DFT results

When dissociative electron attachment to gas-phase RuI4 yielding I⁻ and RuI3 is calculated with PBE0-D3(BJ)//ωB97X-D3(BJ) (remark: not checked against measurements; the double hybrid and the other functionals disagree), the thermochemical threshold energy at 0 K is -1.22 eV.

We ran HSE06-D3(BJ)//r²SCAN+rVV10 on the reaction HfCl4 → HfCl3* + Cl* at a full inhibitor layer of butylphosphonic acid (bound by BuPO3H2 + OH* → PC4H10O3* + H2O; 3.3 per nm²) on amorphous HfO2 with 6.7 OH per nm² (1.19 nm² cell) (remark: not checked against measurements; one patch of a glass that a learned potential made) and found that its reaction energy (from the separated reactants to the adsorbed products) is -1.47 eV.